Calculated properties

According to HSE06, Zr substituting for Gd in GdNiGa4 (P21/m) (1 in 4) has a density of states within about 0.4 eV of the Fermi level of 0.247 states/eV per atom, a spin polarisation near the Fermi level of 0.31 %, a net spin moment of the cell of 21.32 μB and a largest spin moment on one atom of 7.109 μB.